First-principles data

Task: estimate the HSE06 ΔSCF on r²SCAN+rVV10 geometries result for a surface Hf atom (bonded to 7 O; 1.5 Å below the adsorbate-free surface's top heavy atom) beside intact adsorbed O3 on surface-hydroxylated m-HfO2(-111) (2.3 OH_t and 2.3 OH_br per nm²) (adsorbed at an areal density of 0.76/nm²) (remark: its lab check passed, but had no case like this; its calibration, in a metal, may not carry over; less sure for a transition metal in a compound).
Answer: Hf 4f7/2 binding energy (referenced to the vacuum level of the adsorbate-free surface, calibrated to one measured line) 21.66 eV